Computed values

| Formula | Symmetry | Theory | Fermi-level DOS projected onto Mn 3d orbitals (per eV per Mn atom) | Fermi-level DOS projected onto Au 5d orbitals (per eV per Au atom) |
|---|---|---|---|---|
| Mg2MnAu8 | C2/m | r2SCAN | 0.24 | 0.060 |